DFT results

[DFT-PBEsol] MoSeTe, 2D slab: mean in-plane Young's modulus of the sheet = 111.7 N/m